Simulation summary

Within rev-vdW-DF2, hexagonal WTa3Se8 in No. 187 is found to have a mean atomic volume of 21.8 Å^3/atom.